Calculated properties

Q: What does transition-state theory on rev-vdW-DF2//r²SCAN+rVV10 give for the reaction In-O-H* + ZnEt2 → In-O-ZnEt* + C2H6 (next cycle's ligand exchange; following O-H* + InMe3 → O-InMe2* + CH4 and then O-InMe2* + H2O → O-InMe(OH)* + CH4 and then O-InMe(OH)* + H2O → O-In(OH)2* + CH4; the grafted In is bonded to one O and one OH of the surface) on α-cristobalite SiO2(101) slab with 4.9 single Si–OH groups per square nanometer of surface (1.63 nm² cell) (remark: r2SCAN+rVV10 missed its lab check on barriers; the starting surface has a lower form)?
A: The log_10 k(300 °C) for barrier crossing by the adsorbed reactant (k in s⁻¹) is 6.7 and the log_10 k(400 °C) for barrier crossing by the adsorbed reactant (k in s⁻¹) is 7.4.

Task: estimate the transition-state theory on rev-vdW-DF2//r²SCAN+rVV10 result for the reaction N-H* + N-Si(NH2)3* → (N)2Si(NH2)2* + NH3 (condensation; following N-H* + SiCl4 → N-SiCl3* + HCl and then N-SiCl3* + NH3 → N-SiCl2(NH2)* + HCl and then N-SiCl2(NH2)* + NH3 → N-SiCl(NH2)2* + HCl and then N-SiCl(NH2)2* + NH3 → N-Si(NH2)3* + HCl; the grafted Si is bonded to one NH of the surface) on (0001) surface of β-Si3N4 covered with NH2 (6.0 nm⁻²) and NH (6.0 nm⁻²) (1.50 nm² cell) (remark: not checked against measurements; a higher saddle may lie on the way).
Answer: log₁₀[k(100 °C)/s⁻¹] for the barrier-crossing step -15.5, log₁₀[k(200 °C)/s⁻¹] for the barrier-crossing step -9.8, log₁₀[k(300 °C)/s⁻¹] for the barrier-crossing step -6.1 and log₁₀[k(400 °C)/s⁻¹] for the barrier-crossing step -3.5

Task: estimate the transition-state theory on ωB97M-V//r²SCAN+rVV10 result for the reaction Ge-H* + GaMe3 → Ge-GaMe2* + CH4 (ligand exchange on a hydrogen-ended surface) on 2×1-reconstructed Ge(100) with each dimer atom terminated by one H (1.28 nm² cell) (remark: not checked against measurements).
Answer: base-10 logarithm of the rate constant (s⁻¹) at 300 °C, with the adsorbed state as the initial state 2.0 and base-10 logarithm of the rate constant (s⁻¹) at 400 °C, with the adsorbed state as the initial state 3.5

Task: estimate the transition-state theory on HSE06-D3(BJ)//r²SCAN+rVV10 result for the reaction Si-H* + Ge(OEt)4 → Si-Ge(OEt)3* + EtOH (ligand exchange on a hydrogen-ended surface) on dimerized silicon (100)-(2×1) with one Si–H bond per dimer atom (1.18 nm² cell) (remark: not checked against measurements; crowded by its periodic images).
Answer: log_10 k(100 °C) for barrier crossing by the adsorbed reactant (k in s⁻¹) -6.2, log_10 k(200 °C) for barrier crossing by the adsorbed reactant (k in s⁻¹) -2.2, log_10 k(300 °C) for barrier crossing by the adsorbed reactant (k in s⁻¹) 0.4 and log_10 k(400 °C) for barrier crossing by the adsorbed reactant (k in s⁻¹) 2.3